Calculated properties

| compound | space group | case | functional | remark | result |
|---|---|---|---|---|---|
| ordered Nb₃In₀.₅Ga₀.₅ | Pm-3 | - | r²SCAN | - | N(E) within ~0.4 eV of EF 1.216 states/eV per atom; mixing energy relative to Nb₃In and Nb₃Ga in the Pm-3n structure 10.59 meV atom⁻¹ |
| TiNiPdSiGe | Imm2 | - | PBEsol | - | N(E) within ~0.4 eV of EF 0.649 states/eV per atom; mixing energy relative to TiNi₂SiGe and TiPd₂SiGe in the I4mm structure 22.22 meV atom⁻¹ |
| HfNb₃Mo₂N₆ | P3m1 | oxygen-for-nitrogen substitution (O_N) (site 5 of 6), 4.17% O-doped | HSE06 | - | N(E) within ~0.4 eV of EF 0.300 states/eV per atom |
| ordered Sb₃Te₁.₅Se₀.₅ | Pm | - | r²SCAN | - | N(E) within ~0.4 eV of EF 0.416 states/eV per atom; mixing energy relative to Sb₃Te₂ and Sb₃Se₂ in the R-3m structure 3.674 meV atom⁻¹ |
| FePd₄Ni₃ | C2/m | neutral iron antisite on the nickel site (Fe_Ni) (next to 4 Ni and 8 Pd), supercell size: 32 atoms | PBEsol | - | N(E) within ~0.4 eV of EF 1.202 states/eV per atom; spin polarisation near the Fermi level -46.25 %; net spin magnetization integrated over the cell 27.27 μ_B; highest spin moment of any atom 3.133 μ_B |
| CaPd₂PAs | I4mm | bismuth-for-arsenic substitution (Bi_As), on 1 of 9 sublattice sites | PBEsol | - | N(E) within ~0.4 eV of EF 0.396 states/eV per atom |
| MnFe₅Ni₄ | Pmmm | - | PBEsol | doubtful | N(E) within ~0.4 eV of EF 0.944 states/eV per atom; spin polarisation near the Fermi level -12.56 %; modulus of rigidity (Hill average) 114.5 GPa; VRH Young's modulus 289.9 GPa; highest spin moment of any atom 2.534 μ_B; Poisson's ratio (Voigt–Reuss–Hill average) 0.266 |
| Mg₂Ag₃In | Cmmm | - | HSE06 | - | N(E) within ~0.4 eV of EF 0.212 states/eV per atom |
| IrO₂ | P4₂/mnm | - | optB88-vdW | - | N(E) within ~0.4 eV of EF 0.471 states/eV per atom |
| Sn₅Ge₅Si₂ | Cm | - | r²SCAN | - | N(E) within ~0.4 eV of EF 0.064 states/eV per atom |
| Ca2Ag | I4/mmm | Li substituting for Ag, 1 in 9 | HSE06 | - | N(E) within ~0.4 eV of EF 0.710 states/eV per atom |
| Ta₄VN₅ | P-6m2 | neutral oxygen in an interstitial position (Oᵢ), supercell size: 40 atoms | r²SCAN | - | N(E) within ~0.4 eV of EF 0.102 states/eV per atom |
| A15 Ta₃Au | - | niobium-for-tantalum substitution (Nb_Ta), on 1 of 24 sublattice sites | PBEsol | doubtful: the average over energy may be far from the value at the Fermi level itself, and can even change the other way | N(E) within ~0.4 eV of EF 1.107 states/eV per atom |
| Fe₆Ga₂B | P31m | neutral gallium vacancy (V_Ga), supercell size: 27 atoms | HSE06 | - | N(E) within ~0.4 eV of EF 0.205 states/eV per atom; spin polarisation near the Fermi level -32.00 %; highest spin moment of any atom 3.101 μ_B |
| ScGeSe | P4/nmm | yttrium-for-scandium substitution (Y_Sc), 12.5% Y-doped | r²SCAN | doubtful | N(E) within ~0.4 eV of EF 0.334 states/eV per atom |
| SnGeTe₃ | Ima2 | copper-for-tin substitution (Cu_Sn), on 1 of 6 sublattice sites | PBEsol | - | N(E) within ~0.4 eV of EF 0.347 states/eV per atom |
| Cr5MnSi2 | P-4m2 | neutral Mn vacancy, 32-atom cell | r²SCAN | - | N(E) within ~0.4 eV of EF 0.724 states/eV per atom |
| Au₅InGe | P4/mmm | neutral indium vacancy (V_In), supercell size: 28 atoms | HSE06 | - | N(E) within ~0.4 eV of EF 0.297 states/eV per atom |
| Pd₄PtNiGe₃ | P1 | - | optB88-vdW | - | N(E) within ~0.4 eV of EF 0.269 states/eV per atom |
| Hf2Ta2CN3 | P-3m1 | Nb substituting for Ta, 1 in 8 | HSE06 | - | N(E) within ~0.4 eV of EF 0.248 states/eV per atom |
| LaNiRuGe₂ | I-4m2 | - | r2SCAN+rVV10 | - | N(E) within ~0.4 eV of EF 0.586 states/eV per atom |
| Sc₂Rh₄ZnGa | P4/mmm | - | MS-B86bl | - | N(E) within ~0.4 eV of EF 0.322 states/eV per atom |
| Pt₂NiCu₅ | Pbam | - | HSE06 | - | N(E) within ~0.4 eV of EF 0.362 states/eV per atom |
| NbWMoS₆ | P3m1 | - | SOGGA | - | N(E) within ~0.4 eV of EF 0.257 states/eV per atom |